Computed values

Calculations on the (02-21) surface of TlMg13Te7Se7 (R3) with r2SCAN (remark: may be polar) yield a surface energy of 0.5 J/m².